DFT results

monoclinic hafnium(IV) oxide (space group P21/c), W in an interstitial position (W_{i}), q = +3, S = 1/2, approximately C1 symmetry; DD-PBE0 on HSE06 geometries; integrated spin density summed over all Hf sites: 0.11 electrons; integrated spin density summed over all O sites: 0.28 electrons; integrated spin density summed over all W sites: 0.61 electrons
monoclinic hafnium zirconate (space group Pc), N substituting for O complexed with the O vacancy (N_{O}–V_{O}), polar orthorhombic phase, Hf and Zr in alternate (001) planes, charge 0, spin 1/2, on the O site with 1 Hf and 2 Zr at a mean 2.11 Å and the O site with 2 Hf and 2 Zr at a mean 2.19 Å, about C1 symmetry; HSE06; integrated spin density summed over all Hf sites: 0.19 electrons; integrated spin density summed over all N sites: 0.06 electrons; integrated spin density summed over all O sites: 0.29 electrons; integrated spin density summed over all Zr sites: 0.46 electrons
hafnon (hafnium(IV) silicate), oxygen divacancy (V_{O}–V_{O}), net charge +1, spin state S = 1/2, defect symmetry ~C2v; r2SCAN on HSE06 geometries; integrated spin density summed over all Hf sites: 0.30 electrons; integrated spin density summed over all O sites: 0.29 electrons; integrated spin density summed over all Si sites: 0.41 electrons